Simulation summary

Calculations on a (010) slab of orthorhombic Ba3 O1 Sb2 (Pbam) (terminated by Ba over O, from the bulk band edges) with HSE yield an electron affinity (EA) of 0.98 eV.